Sr2CaBiO6 (strontium calcium bismuth oxide) [R-3, #148] by DFT (r2SCAN) -> absolute value of the nuclear quadrupole coupling constant of calcium 1.75 MHz, highest ν_NQR(Ca) 0.376 MHz, principal EFG component Vzz at the Bi site 0.50 ×10²¹ V/m², asymmetry parameter of the electric field gradient at Bi 0.00, absolute value of the nuclear quadrupole coupling constant of bismuth 5.15 MHz, highest ν_NQR(Bi) 0.858 MHz
CsAlH4 [Pnma] by DFT (r2SCAN) -> absolute value of the nuclear quadrupole coupling constant of aluminum 1.80 MHz, highest ν_NQR(Al) 0.531 MHz
CaNbO3 (calcium niobium oxide) [R3c, #161] by DFT (r2SCAN) -> absolute value of the nuclear quadrupole coupling constant of niobium 5.39 MHz, highest ν_NQR(Nb) 0.899 MHz, principal EFG component Vzz at the O site 0.93 ×10²¹ V/m², asymmetry parameter of the electric field gradient at O 0.85, absolute value of the nuclear quadrupole coupling constant of oxygen 0.573 MHz, highest ν_NQR(O) 0.155 MHz
Mn-Au-Al compound MnAuAl [P6_3/mmc, #194] by DFT (r2SCAN) -> absolute value of the nuclear quadrupole coupling constant of aluminum 10.9 MHz, highest ν_NQR(Al) 3.28 MHz
CaMn2O6 (calcium manganese oxide) [C2/m, #12] by r2SCAN+U -> absolute value of the nuclear quadrupole coupling constant of manganese 20.7 MHz, highest ν_NQR(Mn) 6.12 MHz
Y-Ru-Cu compound Y3RuCu [Pmmn, #59] by DFT (r2SCAN) -> absolute value of the nuclear quadrupole coupling constant of copper 21.0 MHz, highest ν_NQR(Cu) 10.5 MHz
C18H28Br2O2 [P-1, #2] by r2SCAN+rVV10 -> absolute value of the nuclear quadrupole coupling constant of bromine 568 MHz, highest ν_NQR(Br) 285 MHz
Bi2MgO4 (bismuth magnesium oxide) [P4_2/mbc, #135] by DFT (r2SCAN) -> absolute value of the nuclear quadrupole coupling constant of magnesium 2.35 MHz, highest ν_NQR(Mg) 0.683 MHz
Sc5Bi2As2 (scandium bismuth arsenide) [Cmce, #64] by DFT (r2SCAN) -> absolute value of the nuclear quadrupole coupling constant of arsenic 15.2 MHz, highest ν_NQR(As) 7.63 MHz
NaTiVCl6 (sodium titanium vanadium chloride) [C2/c, #15] by r2SCAN+U -> absolute value of the nuclear quadrupole coupling constant of titanium 52.6 MHz, highest ν_NQR(Ti) 11.3 MHz, principal EFG component Vzz at the V site -0.28 ×10²¹ V/m², asymmetry parameter of the electric field gradient at V 0.79, absolute value of the nuclear quadrupole coupling constant of vanadium 0.353 MHz, highest ν_NQR(V) 0.071 MHz
C11H23Cl2NSi2Ti [P-1, #2] by r2SCAN+rVV10 -> absolute value of the nuclear quadrupole coupling constant of titanium 30.3 MHz, highest ν_NQR(Ti) 6.23 MHz
Mg3Ni2Ge (magnesium nickel germanide) [Fd-3m, #227] by DFT (r2SCAN) -> absolute value of the nuclear quadrupole coupling constant of nickel 11.8 MHz, highest ν_NQR(Ni) 5.92 MHz, principal EFG component Vzz at the Ge site -9.23 ×10²¹ V/m², asymmetry parameter of the electric field gradient at Ge 0.00, absolute value of the nuclear quadrupole coupling constant of germanium 43.7 MHz, highest ν_NQR(Ge) 7.29 MHz
Cs4RbPu3O12 (cesium rubidium plutonium oxide) [I4/mmm, #139] by r2SCAN+U -> absolute value of the nuclear quadrupole coupling constant of rubidium 1.52 MHz, highest ν_NQR(Rb) 0.762 MHz
MoCrCo [Imma] by DFT (r2SCAN) -> absolute value of the nuclear quadrupole coupling constant of chromium 6.79 MHz, highest ν_NQR(Cr) 3.49 MHz, principal EFG component Vzz at the Co site 2.56 ×10²¹ V/m², asymmetry parameter of the electric field gradient at Co 0.85, absolute value of the nuclear quadrupole coupling constant of cobalt 26.0 MHz, highest ν_NQR(Co) 5.15 MHz
Sr2CoRh2 [Immm] by DFT (r2SCAN) -> absolute value of the nuclear quadrupole coupling constant of cobalt 6.45 MHz, highest ν_NQR(Co) 1.28 MHz, principal EFG component Vzz at the Rh site -5.93 ×10²¹ V/m², asymmetry parameter of the electric field gradient at Rh 0.42
Ca2Rh5B4 (calcium rhodium boride) [Fmmm, #69] by DFT (r2SCAN) -> absolute value of the nuclear quadrupole coupling constant of boron 0.750 MHz, highest ν_NQR(B) 0.401 MHz